{"formula": "RbSO2F", "sg": "P21/m", "case": "+2% biaxial strain in the (001) plane", "xc": "PBEsol+D3", "elastic strain energy [meV per atom]": 2.711, "average in-plane normal stress (+ tensile, − compressive) [GPa]": 1.167}
{"formula": "CdO2Zn", "sg": "P3m1", "case": "-1.5% equibiaxial strain in (0001)", "xc": "GGA-PBEsol", "elastic strain energy [meV per atom]": 3.014, "average in-plane normal stress (+ tensile, − compressive) [GPa]": -2.195}
{"formula": "FeSi-type RuSi", "case": "+1.2% equibiaxial strain in (001)", "xc": "LDA", "elastic strain energy [meV per atom]": 3.465, "average in-plane normal stress (+ tensile, − compressive) [GPa]": 3.640}
{"formula": "GeSbZr", "sg": "P4/nmm", "case": "under +1.5% shear between [100] and [001]", "xc": "PET-MAD-S 1.6 (machine-learned potential)", "elastic strain energy [meV per atom]": 1.353, "σ_shear [GPa]": 1.300}
{"formula": "BrCl2CsSn perovskite", "sg": "P4/mmm", "case": "+2% equibiaxial strain in (001)", "xc": "SCAN", "elastic strain energy [meV per atom]": 5.150, "average in-plane normal stress (+ tensile, − compressive) [GPa]": 1.172}
{"formula": "Rb2PdTe2", "sg": "Immm", "case": "+1.5% biaxial strain in the (001) plane", "xc": "PET-OMat-S (machine-learned potential)", "elastic strain energy [meV per atom]": 2.881, "average in-plane normal stress (+ tensile, − compressive) [GPa]": 0.824}
{"formula": "AlGa3P4", "sg": "P-43m", "case": "-3% equibiaxial strain in (001)", "xc": "PET-OMAD-S (machine-learned potential)", "elastic strain energy [meV per atom]": 14.36, "average in-plane normal stress (+ tensile, − compressive) [GPa]": -3.934}
{"formula": "Ir2O8RuW", "sg": "Cmmm", "case": "+1% equibiaxial strain in (010)", "xc": "PET-OMat-S (machine-learned potential)", "elastic strain energy [meV per atom]": 4.064, "average in-plane normal stress (+ tensile, − compressive) [GPa]": 5.753}
{"formula": "alpha-CuInSe2", "case": "+2% equibiaxial strain in (001)", "xc": "SevenNet-l3i5 (machine-learned potential)", "elastic strain energy [meV per atom]": 3.425, "average in-plane normal stress (+ tensile, − compressive) [GPa]": 1.064}
{"formula": "LiLaVAs2", "sg": "Pmmm", "case": "+3.6% biaxial strain in the (100) plane, other dimensions held", "xc": "PET-OMat-S (machine-learned potential)", "elastic strain energy [meV per atom]": 21.56, "average in-plane normal stress (+ tensile, − compressive) [GPa]": 4.466}
{"formula": "Fe2MnNi5Pd4", "sg": "P4mm", "case": "-2.4% equibiaxial strain in (110)", "xc": "GGA-PBEsol", "remark": "doubtful", "elastic strain energy [meV per atom]": 16.86}
{"formula": "MoSeTe", "case": "atomically thin sheet, biaxial in-plane strain ε = +1.2%", "xc": "CHGNet 0.3.0 (machine-learned potential)", "elastic strain energy [meV per atom]": 2.433, "average in-plane stress (tensile positive) [N/m]": 0.834}
{"formula": "pyrochlore Ge2In2O7", "case": "+3.6% biaxial strain in (001), no Poisson relaxation", "xc": "GGA-PBEsol", "elastic strain energy [meV per atom]": 38.26, "average in-plane normal stress (+ tensile, − compressive) [GPa]": 15.28}
{"formula": "Co2Cu2IrPt", "sg": "P3m1", "case": "+1.5% strain along [0001], no Poisson relaxation", "xc": "SevenNet-l3i5 (machine-learned potential)", "elastic strain energy [meV per atom]": 2.908, "tension-positive uniaxial stress [GPa]": 4.733}
{"formula": "Mg4SeTe3", "sg": "P-4m2", "case": "+1.5% equibiaxial strain in (100)", "xc": "GGA-PBEsol", "elastic strain energy [meV per atom]": 2.572, "average in-plane normal stress (+ tensile, − compressive) [GPa]": 0.897}
{"formula": "CuZr", "sg": "Cm", "case": "-0.5% biaxial strain in the (001) plane", "xc": "EAM (force field)", "remark": "doubtful: it relaxed to a cell whose proportions differ from the given one's by over 8%", "elastic strain energy [meV per atom]": 0.734, "average in-plane normal stress (+ tensile, − compressive) [GPa]": -1.270}
{"formula": "O3PbZr", "sg": "P4mm", "case": "-2.25% equibiaxial strain in (001)", "xc": "GGA-PBE", "elastic strain energy [meV per atom]": 7.711, "average in-plane normal stress (+ tensile, − compressive) [GPa]": -3.204}
{"formula": "PtS3Se3Sn2", "sg": "Cm", "case": "+0.8% equibiaxial strain in (001)", "xc": "rVV10", "elastic strain energy [meV per atom]": 1.156, "average in-plane normal stress (+ tensile, − compressive) [GPa]": 0.964}
{"formula": "C5Si4Sn", "sg": "I-4m2", "case": "+3% equibiaxial strain in (100)", "xc": "GGA-PBEsol", "elastic strain energy [meV per atom]": 29.55, "average in-plane normal stress (+ tensile, − compressive) [GPa]": 13.41}
{"formula": "O3SnZn", "sg": "C2/m", "case": "+2.4% strain applied along the [010] axis", "xc": "r²SCAN", "elastic strain energy [meV per atom]": 4.983, "tension-positive uniaxial stress [GPa]": 5.433}
{"formula": "AlN4Sc2Y", "sg": "I-4m2", "case": "+0.75% equibiaxial strain in (001)", "xc": "GGA-PBEsol", "elastic strain energy [meV per atom]": 1.484, "average in-plane normal stress (+ tensile, − compressive) [GPa]": 2.902}
{"formula": "HfO8TiZr2", "sg": "C222", "case": "-1% equibiaxial strain in (001)", "xc": "PET-OMat-S (machine-learned potential)", "elastic strain energy [meV per atom]": 1.606, "average in-plane normal stress (+ tensile, − compressive) [GPa]": -1.835}
{"formula": "Mo3S4Te2", "case": "atomically thin sheet, uniaxial ε = -0.8% along the shortest lattice translation", "xc": "Stillinger-Weber (force field)", "elastic strain energy [meV per atom]": 0.509, "2D uniaxial stress σ (positive in tension) [N/m]": -0.653}
{"formula": "Li6MgF8", "sg": "Fm-3m", "case": "-2% biaxial strain in the (110) plane", "xc": "GGA-PBEsol", "elastic strain energy [meV per atom]": 3.145, "average in-plane normal stress (+ tensile, − compressive) [GPa]": -2.794}